First-principles data

When the (100) facet of gamma-MoNi$_3$ (slab thickness = 6.4 Å) is calculated with MACE-MPA-0 (machine-learned potential), the surface energy γ is 2.28 J/m^2.
We ran DFT-PBE on rhombohedral Al$_2$PAs (R3m, #160) and found that its calculated direct gap E$_g$,dir is 2.242 eV.
When a neutral S-on-Se antisite (site 1 of 3) in TaMoSSe3 (P3m1) (24-atom cell) is calculated with PBE+D3(BJ), the average displacement of first-nearest-neighbor atoms away from the defect site is -0.029 Å and the maximum host-atom displacement is 0.029 Å.
We ran DFT-PBE on orthorhombic Al$_2$GaP$_2$As (Imm2, #44) and found that its volume is 21.7 Å³ per atom.
When orthorhombic TiGaSb (Fdd2, #43) is calculated with MACE-MPA-0 (machine-learned potential), the lowest q = 0 optical phonon frequency ν$_{opt}$ (minus sign if imaginary) is 66.72 cm-1.
When the (100) facet of monoclinic Lu$_4$S$_5$O (C2, #5) (slab thickness = 4.9 Å) is calculated with DFT-PBEsol, the surface energy γ is 0.71 J/m^2.
We ran DFT-PBEsol on neutral antisite Zr on the Ti sublattice in monoclinic ZrTiSi$_4$ (P2/c, #13) (36 atoms per supercell) and found that its DOS within ~0.4 eV of E$_F$ is 0.358 states/eV per atom.
We ran DFT-PBE on a neutral interstitial H atom in hexagonal molybdenum mononitride (P6$_3$/mmc, #194) (32 atoms per supercell) and found that its DOS within ~0.4 eV of E$_F$ is 0.422 states/eV per atom.
We ran r2SCAN+rVV10 on N-site O in tetragonal rhenium nitride tetrachloride (I4, #79) (substitution level 1/4) and found that its net spin magnetization integrated over the cell is 1 μB and its highest spin moment of any atom is 0.726 μB.
We ran DFT-PBE on the (100) facet of orthorhombic Ni$_2$GeSi (Pmn2$_1$, #31) (slab thickness = 6.7 Å) and found that its DOS within ~0.2 eV of E$_F$ is 0.435 states/eV per atom.
We ran DFT (LDA) on a freestanding sheet of tetragonal SnSiTe (P4/nmm, #129) (layer count 1) and found that its DOS within ~0.2 eV of E$_F$ is 0.457 states/eV per atom.
When Pd2GeSi (P21) is calculated with DFT-PBEsol, the DOS within ~0.2 eV of E$_F$ is 0.301 states/eV per atom.